Calculated properties

Q: What does HSE give for cesium dititanate [R-3m]?
A: The computed smallest valence-to-conduction band separation at the same k-point is 4.78 eV.

Task: estimate the r²SCAN+rVV10 result for KPb<sub>2</sub>SbTe<sub>4</sub> [R-3m].
Answer: computed smallest valence-to-conduction band separation at the same k-point 0.78 eV

Q: What does r²SCAN give for AgIn<sub>2</sub>Te<sub>3</sub>I [Cm]?
A: The computed smallest valence-to-conduction band separation at the same k-point is 0.86 eV.

Q: What does HSE give for RbNbS<sub>2</sub> [P6<sub>3</sub>/mmc]?
A: The computed smallest valence-to-conduction band separation at the same k-point is 1.52 eV.

Q: What does HSE give for CsWO3F [P1]?
A: The computed smallest valence-to-conduction band separation at the same k-point is 3.85 eV.

Q: What does HSE give for WO3 [R3]?
A: The computed smallest valence-to-conduction band separation at the same k-point is 3.47 eV.
When WO3 (P21/c) is measured, the smallest direct gap is 3.5 eV (direct optical gap, photoelectrochemical).

Q: What does HSE give for Rb<sub>2</sub>MgCdSb<sub>2</sub> [P-6m2]?
A: The computed smallest valence-to-conduction band separation at the same k-point is 0.90 eV.

Q: What does HSE give for BaIn<sub>2</sub>Br<sub>4</sub> [Pmmn]?
A: The computed smallest valence-to-conduction band separation at the same k-point is 2.16 eV.

Q: What does HSE give for RbPdTlAs<sub>2</sub> [Cmcm]?
A: The computed smallest valence-to-conduction band separation at the same k-point is 0.93 eV.

Q: What does HSE give for MgCdSn<sub>2</sub>P<sub>4</sub> [I-4]?
A: The computed smallest valence-to-conduction band separation at the same k-point is 1.72 eV.

Q: What does HSE give for Cs2Se3 [Imm2]?
A: The computed smallest valence-to-conduction band separation at the same k-point is 2.04 eV.

Q: What does HSE06+D3 give for K<sub>2</sub>MgH<sub>4</sub> [I4/mmm]?
A: The computed smallest valence-to-conduction band separation at the same k-point is 5.03 eV, the crystallographic density D<sub>x</sub> is 1.74 g/cm³ and the E<sub>hull</sub> (compound itself excluded from the hull) is -5 meV atom⁻¹.

Q: What does HSE give for lithium thioantimonite [R3m]?
A: The computed smallest valence-to-conduction band separation at the same k-point is 3.64 eV, the crystallographic density D<sub>x</sub> is 2.86 g/cm³ and the E<sub>hull</sub> (compound itself excluded from the hull) is 40 meV atom⁻¹.

Q: What does r²SCAN give for CaBe<sub>2</sub>(BO<sub>3</sub>)<sub>2</sub> [P-1]?
A: The computed smallest valence-to-conduction band separation at the same k-point is 6.37 eV.

Task: estimate the HSE result for LiYSe<sub>2</sub> [R3m].
Answer: computed smallest valence-to-conduction band separation at the same k-point 2.12 eV

Task: estimate the HSE result for NiGe<sub>3</sub>P<sub>4</sub> [I-42m].
Answer: computed smallest valence-to-conduction band separation at the same k-point 0.57 eV

Q: What does r²SCAN+rVV10 give for K<sub>6</sub>YBi<sub>3</sub> [Imm2]?
A: The computed smallest valence-to-conduction band separation at the same k-point is 0.37 eV.

Q: What does HSE give for tungsten dibromide dioxide [Cc]?
A: The computed smallest valence-to-conduction band separation at the same k-point is 2.09 eV.

Task: estimate the HSE result for LiZr<sub>3</sub>O<sub>5</sub>N [P3m1].
Answer: computed smallest valence-to-conduction band separation at the same k-point 4.30 eV, crystallographic density D<sub>x</sub> 5.47 g/cm³ and E<sub>hull</sub> (compound itself excluded from the hull) 170 meV atom⁻¹

Task: estimate the HSE result for Sr4Cd3Se7 [R3].
Answer: computed smallest valence-to-conduction band separation at the same k-point 2.29 eV

Q: What does HSE give for GeBrF [Pnma]?
A: The computed smallest valence-to-conduction band separation at the same k-point is 4.21 eV.

Q: What does HSE give for KH<sub>2</sub>ClF<sub>6</sub> [P-1]?
A: The computed smallest valence-to-conduction band separation at the same k-point is 5.69 eV and the crystallographic density D<sub>x</sub> is 2.04 g/cm³.

Q: What does HSE give for TlInBr2 [Pmma]?
A: The computed smallest valence-to-conduction band separation at the same k-point is 1.94 eV.

Task: estimate the r²SCAN result for Na<sub>3</sub>ScGe<sub>2</sub>O<sub>7</sub> [Pnma].
Answer: computed smallest valence-to-conduction band separation at the same k-point 3.86 eV